Simulation summary

TASK on r²SCAN+rVV10 geometries gives a shorted capacitor of polar (Pca21) Hf0.5Zr0.5O2 (111) between Ru(0001) electrodes (6 cation planes thick, ordered alloy, hcp Ru strained to fit the film, abrupt single-domain model, polarization counted from cubic fluorite, with 1/2 O removed for each outermost cation at its top interface) (remark: not checked against measurements) a shift in the average of the top and bottom electron barriers on switching the polarization from down to up of -0.15 eV.